Simulation summary

Q: What does GGA-PBEsol give for the perfect fcc lattice of copper (pulled normal to (-1-15) at 0 K with the lateral lattice held and no shear, in its smallest cell, which allows no slip, tension positive)?
A: The normal stress σn (ε = 34.5%) is 25.6 GPa, the normal stress σn (ε = 35.25%) is 25.6 GPa, the normal stress σn (ε = 36%) is 25.6 GPa, the normal stress σn (ε = 39%) is 25.4 GPa and the normal stress σn (ε = 42%) is 25.1 GPa.